According to SevenNet-0 (machine-learned potential), distrontium iridium tetroxide [P4/mmm] has a shear modulus (Hill average) of 23.87 GPa, a Young's modulus (Hill average) of 62.79 GPa, a highest zone-centre vibration of the computed cell of 677.8 cm⁻¹, a Poisson's ratio (Hill average) of 0.315, a longitudinal speed of sound in a polycrystal of 3.838 km/s and a transverse speed of sound in a polycrystal of 1.993 km/s.